Computed values

With DD-r2SCAN, we obtain for a H interstitial defect in quartz (silica) (P3221, #154) (μ_tot(q = +1) = 0 μB, μ_tot(q = 0) = 1 μB) (remark: one charge is never the lowest (negative U); from an extrapolated curve; such values missed their lab check) a relaxation energy (charge 0, from the geometry of charge +1) of 4.30 eV.
Calculations on interstitial H in amorphous In-Ga-Zn oxide (In:Ga:Zn = 3:1:1) (mean over sites) with r2SCAN + transition-state theory (remark: a learned potential made the glass; not checked against measurements; in r2SCAN it would probably ionise first at some sites) yield a log10 of the lowest-barrier hop's rate per second (charge -1, H moves among the metals, at 100 °C) of 3.4, a log10 of the lowest-barrier hop's rate per second (charge -1, H moves among the metals, at 250 °C) of 6.0 and a log10 of the lowest-barrier hop's rate per second (charge -1, H moves among the metals, at 400 °C) of 7.6.
With r2SCAN-D4//ωB97X-D3(BJ), we obtain for the reactant-side complex (gas-phase protolysis, AlH(CH3)2 + CH3OH → AlH(CH3O)(CH3) + CH4) (2S+1 = 1) (remark: not checked against measurements) an enthalpy at 298 K relative to the separated reactants of -85.5 kJ/mol.
With r2SCAN, we obtain for interstitial H in amorphous InGaZnO4 of low density (5.53 g/cm³) (charge -1, with H bonded to Zn at 1.64 Å, Ga at 2.05 Å, and 2.62 Å from the nearest O) (remark: a learned potential made the glass; this method's wavenumbers just missed their lab check) a highest harmonic wavenumber of H of 1373 cm-1 and a Bader charge of H of -0.44 e.
Calculations on N on O's site next to interstitial H in α-Al2O3 (R-3c) (charge +1, C1 symmetry, atom: the defect's H, with 1 N as neighbours) with r2SCAN yield a distance H···O (to the nearest acceptor that the N-H faces) of 1.86 Å, a distance N···O (to the nearest acceptor that the N-H faces) of 2.67 Å and an angle N-H···O (to the nearest acceptor that the N-H faces) of 134 degrees.
Calculations on the reaction 4 Ru(tmm)(CO)3(g) + 95/3 Al(CH3)3(g) + 16/3 H2(g) → Ru4Al13(s) + 56/3 AlH(CH3)2(g) + 8 C2H2(g) + 12 CO(g) + 173/3 CH3(g) (tmm: trimethylenemethane) with rev-vdW-DF2 (remark: this method missed its lab check, putting depositions too far uphill) yield an electronic reaction energy of 131.01 eV, a reaction free energy with each gas at 1 bar (200 °C) of 85.82 eV, a reaction free energy with each gas at 1 bar (300 °C) of 77.91 eV and a reaction free energy with each gas at 1 bar (400 °C) of 70.08 eV.
With PBEsol (partly with r2SCAN force constants) + T-matrix and Boltzmann transport, we obtain for substitutional Ga on the C site in 4H-silicon carbide (P63mc, #186) (4H polytype, hexagonal carbon site, q = +2, 3 unpaired spins, without phonon-carrier scattering, orientation-averaged) (remark: the same calculation in r2SCAN missed its lab check on dopants that give free carriers; the defect's scattering is probably a little low; leaves out scattering by the defect's spin or reorientation; from a small supercell, whose images affect the defect strongly) a lattice thermal conductivity at 300 K (1e17 defects/cm³) of 420 W/(m K), a lattice thermal conductivity at 300 K (1e18 defects/cm³) of 390 W/(m K), a lattice thermal conductivity at 300 K (1e19 defects/cm³) of 303 W/(m K) and a lattice thermal conductivity at 300 K (1e20 defects/cm³) of 155 W/(m K).
With PBEsol, we obtain for w-AlN:In with In at 16.7% of cation sites ((0001) epitaxial film, +1% biaxial strain, alloy modeled by one Al40In8N48 SQS) (remark: not checked against measurements) a static permittivity perpendicular to c (at fixed strain) of 9.15 and a static permittivity along c (at fixed strain) of 10.67.
Calculations on Si on Hf's site next to interstitial H in monoclinic HfO2 (P21/c) (in its lowest form at each charge) with HSE06 (remark: not checked against measurements) yield a lowest principal value of the elastic dipole (positive if it expands the crystal) (charge -1, Fermi level at the valence band top) of 6.1 eV, a middle principal value of the elastic dipole (positive if it expands the crystal) (charge -1, Fermi level at the valence band top) of 9.9 eV and a highest principal value of the elastic dipole (positive if it expands the crystal) (charge -1, Fermi level at the valence band top) of 14.6 eV.
With optB88-vdW//rev-vdW-DF2, we obtain for AlH(CH3)Br adsorbed on the Al-terminated (110) surface of γ-TiAl (remark: the same calculation in rev-vdW-DF2 missed its lab check on binding energies; some starts fell apart, so it may be short-lived) a harmonic free energy of adsorption at 10 Pa (200 °C) of -0.45 eV, a harmonic free energy of adsorption at 10 Pa (300 °C) of -0.18 eV and a harmonic free energy of adsorption at 10 Pa (400 °C) of 0.09 eV.
With PBE0-D3(BJ)//ωB97X-D3(BJ), we obtain for the gas-phase dissociative electron attachment e⁻ + LiMe → Li⁻ + CH3 (remark: not checked against measurements) a thermochemical threshold energy at 0 K of 1.35 eV.
Calculations on the etch step (*Si)2(*SiF)SiF + HF(g) → (*Si)2SiF2 + *SiHF (HF breaking the Si-Si dimer bond; doped with As; As in place of a subsurface Si, two bonds from the site) on Si(100)(2×1) with two F atoms per dimer (one on each Si) (lateral cell size: 1.18 nm²) with HSE06-D3(BJ)//r2SCAN+rVV10 (remark: a state is metallic, and so sensitive to the k-mesh; for very heavy doping, and the dopant's effect is uncertain by about 0.1 eV; its electronic state is in doubt; its k-points omit Γ, so the gap may be too wide) yield a calculated gap of the thin slab with its surface states (with the products adsorbed) of 0.00 eV.
With RPBE//rev-vdW-DF2, we obtain for the reaction BF2* → BF* + F* on Mo(321) precovered with 23.4 B per nm² (1.11 nm² cell) (remark: the layer has a lower arrangement that the search missed; the barrier may be too high, as the path starts above the reactants' lowest state; the surface itself rearranges; the layer rearranges into a lower form than its reference) an activation barrier from the adsorbed reactant of 1.03 eV and an energy of the transition state less that on the clean surface, both relative to the gas of 0.50 eV.
Calculations on the gas-phase reaction IrCl4 → IrCl3 + Cl with ωB97M-V//PBE0-D3(BJ) (remark: not checked against measurements; a ground state's spin is unsure) yield a bond dissociation enthalpy at 298 K of 212.7 kJ/mol, a Gibbs energy of reaction at 298 K and 1 bar of 171 kJ/mol, a Gibbs energy of reaction at 500 K and 1 bar of 142 kJ/mol and a Gibbs energy of reaction at 700 K and 1 bar of 114 kJ/mol.
Calculations on H interstitial in 4:1:1 (In:Ga:Zn) amorphous In-Ga-Zn oxide (sample #4, 174 atoms) with r2SCAN + transition-state theory (remark: a learned potential made the glass; the activation energy is too high, to judge by measurements) yield a log10 of the defect's diffusivity in cm²/s (charge +1, at 100 °C) of -19.5, a log10 of the defect's diffusivity in cm²/s (charge +1, at 200 °C) of -15.5, a log10 of the defect's diffusivity in cm²/s (charge +1, at 300 °C) of -12.9 and a log10 of the defect's diffusivity in cm²/s (charge +1, at 400 °C) of -11.1.
With r2SCAN+rVV10, we obtain for an isolated NO molecule on a freestanding monolayer of hexagonal BN with a four-atom nanopore (one nitrogen atom and its three neighbors missing) whose 6 rim atoms are replaced by oxygen (in its physisorption well on the way in) a shortest distance from the molecule's N to the sheet's B of 3.38 Å, a shortest distance from the molecule's O to the sheet's B of 3.37 Å, a N-O bond length in the molecule of 1.158 Å, a largest displacement of an atom of the sheet of 0.07 Å and a net spin moment of 1 μB.
Calculations on the gas-phase reaction [InMe2Cl]2 → 2 InMe2Cl with a collision-limit estimate on ωB97M(2)//PBE0-D3(BJ) (remark: not checked against measurements) yield a log10 of an upper bound on the high-pressure rate constant in s⁻¹ (200 °C) of 3.1, a log10 of an upper bound on the high-pressure rate constant in s⁻¹ (300 °C) of 5.8 and a log10 of an upper bound on the high-pressure rate constant in s⁻¹ (400 °C) of 7.6.
With r2SCAN + T-matrix and Boltzmann transport, we obtain for substitutional Sb on the Ga site in beta-gallium oxide (C2/m, #12) (q = +2 defects on Ga(oct) sites at 1E20/cm³, excl. free-carrier scattering) (remark: this method missed its lab check on dopants that give free carriers; the defect's scattering is probably a little low; the longest shear waves are probably too slow) a mean phonon-defect scattering rate from the force-constant change alone (1 THz) of 0.11 ns⁻¹.
With B2GP-PLYP-D3(BJ)//ωB97X-D3(BJ), we obtain for the gas-phase dissociation TeMeBr → TeMe + Br (remark: not checked against measurements) a bond dissociation energy at 0 K of 2.12 eV.
Calculations on the reaction Cl* + H* → HCl(g) (recombinative desorption) at an adatom and the nearest rest atom (Si-Cl and Ge-H) on otherwise clean Si(111)-2×2 with adatoms (1.54 nm² cell) with HSE06-D3(BJ)//r2SCAN+rVV10 (remark: r2SCAN+rVV10 missed its lab check on barriers) yield an activation barrier of 2.07 eV, a reverse barrier (from the adsorbed products) of 0.14 eV and an overall barrier (largest rise from any state to a later one, desorption included) of 2.30 eV.
Calculations on atomic I adsorbed on Sc/Si-terminated ScSi(010) (axes c < a < b) with detailed balance with unit sticking on r2SCAN+rVV10//rev-vdW-DF2 (remark: the same calculation in rev-vdW-DF2 missed its lab check on binding energies; the program warned about an electronic state) yield a log10 of the desorption rate constant in s⁻¹ (200 °C) of -28.3, a log10 of the desorption rate constant in s⁻¹ (300 °C) of -21.0 and a log10 of the desorption rate constant in s⁻¹ (400 °C) of -15.8.
Calculations on CH3CH2C(ads) on Ru(10-11) with rev-vdW-DF2 yield a shortest bond from adsorbate C to surface Ru of 2.12 Å, a longest C-C bond length within the adsorbate of 1.53 Å and a longest C-H bond length within the adsorbate of 1.11 Å.
Calculations on an isolated Sb⁰–Tl⁰ atom pair (collision treated classically, repulsive wall only, lowest state found, as a function of relative translational energy) with scalar-relativistic MP2 (remark: not checked against measurements) yield a momentum-transfer cross section (at 100 eV) of 5.85 Å² and a momentum-transfer cross section (at 300 eV) of 3.92 Å².
Calculations on interstitial molecular H2 in amorphous In2O3 with HSE06 (relaxed in HSE06) (remark: a learned potential made the glass; not checked against measurements) yield a standard deviation over sites beside voids of the lowest single-hop barrier (charge 0, H2 moves to another place) of 0.37 eV and a standard deviation over sites beside voids of the lowest single-hop barrier (charge 0, from H2 to one H on metal and a hydroxyl) of 0.03 eV.